Computed values

According to DFT (r2SCAN), AlSiCN (space group Pmn21) has a formation energy of -0.93 eV/atom.